DFT results

* AuCu (space group I4₁/amd), (110) surface, 12.0 Å thick layer: GGA-PBEsol computed bandgap energy 0.00 eV
* LaB₂C₆ (space group P6/mmm): HSE12 computed bandgap energy 0.00 eV
* In2Al3P2Sb3 (space group Cm), neutral In vacancy (next to 4 P), 30-atom cell, from the pure elements: GGA-PBEsol (remark: doubtful) E_f 3.57 eV
* Sr₅SnSe₆ (space group C2/m): r²SCAN heat of formation -2.03 eV atom⁻¹
* HfTaTeSSe₂ (space group C2/m): r²SCAN+D3(BJ) mean separation ⟨d⟩ between sulfur and its 3 closest neighbors 2.504 angstrom, mean separation ⟨d⟩ between tellurium and its 3 closest neighbors 2.807 angstrom
* Cu2SiS3 (space group Cmc21), (100) surface, 10.8 Å film: PET-MAD-S 1.6+D3(BJ) (machine-learned potential) specific surface energy 0.46 J/m^2
* Ca₄LaY₃Ir₄Zn₄ (space group C2): HSE computed bandgap energy 0.00 eV
* SrMg2PtGe (space group I4mm), neutral Pt interstitial, 25-atom cell: LAK density of electronic states g(E) within roughly 0.4 eV on either side of the Fermi level 0.405 states/eV per atom